{"compound": "3C-silicon carbide", "space_group": "F-43m", "system": "scandium atom occupying a carbon lattice site, charge +3, Sc relaxed off the site, like an interstitial beside a vacancy, no free-carrier scattering", "method": "HSE06 (partly with r²SCAN force constants) + T-matrix and Boltzmann transport", "remark": "the same calculation in r2SCAN missed its lab check on dopants that give free carriers; the defect's scattering is probably a little low; from a small supercell, whose images affect the defect strongly; rough, as an atom is too loosely held to be harmonic", "threshold defect concentration (lowering the lattice thermal conductivity at 300 K by 10%) [cm⁻³]": 1.3e+18, "threshold defect concentration (lowering the lattice thermal conductivity at 300 K by 50%) [cm⁻³]": 2.4e+19}
{"compound": "ZnInGaO4", "space_group": "R3m", "system": "W on Ga's site, ordered model, charge +3, no free-carrier scattering, averaged over directions", "method": "r²SCAN + T-matrix and Boltzmann transport", "remark": "this method missed its lab check on dopants that give free carriers; the defect's scattering is probably a little low; the real, disordered material conducts heat much less well", "threshold defect concentration (lowering the lattice thermal conductivity at 300 K by 10%) [cm⁻³]": 2.1e+19, "threshold defect concentration (lowering the lattice thermal conductivity at 300 K by 50%) [cm⁻³]": 3.8e+20}
{"compound": "alpha-gallium(III) nitride", "system": "bromine atom occupying a nitrogen lattice site, charge +2, no free-carrier scattering, averaged over directions", "method": "r²SCAN + T-matrix and Boltzmann transport", "remark": "this method missed its lab check on dopants that give free carriers; the defect's scattering is probably a little low", "threshold defect concentration (lowering the lattice thermal conductivity at 300 K by 10%) [cm⁻³]": 3.7e+18, "threshold defect concentration (lowering the lattice thermal conductivity at 300 K by 50%) [cm⁻³]": 5.7e+19}
{"compound": "ZB gallium(III) arsenide", "system": "silver atom occupying a gallium lattice site, charge -2, no free-carrier scattering", "method": "r²SCAN + T-matrix and Boltzmann transport", "remark": "this method missed its lab check on dopants that give free carriers; the defect's scattering is probably a little low", "threshold defect concentration (lowering the lattice thermal conductivity at 300 K by 10%) [cm⁻³]": 6.4e+18, "threshold defect concentration (lowering the lattice thermal conductivity at 300 K by 50%) [cm⁻³]": 1.5e+20}